Calculated properties

Fr2LiAl3F12 in R-3m
functional: r2SCAN shifted to the HSE06 gap
long-wavelength limit of the optical refractive index n∞: 1.47
high-frequency dielectric constant: 2.17
optical constant n at 589 nm: 1.48
Δn (long-wavelength limit): 0.001
birefringence at 589 nm: 0.001
Abbe coefficient: 110

C10H16ClN2S4Sb in P-1
functional: r2SCAN+rVV10 shifted to the HSE06 gap
long-wavelength limit of the optical refractive index n∞: 1.97
high-frequency dielectric constant: 3.89
optical constant n at 589 nm: 2.05
Δn (long-wavelength limit): 0.166
birefringence at 589 nm: 0.202
Abbe coefficient: 16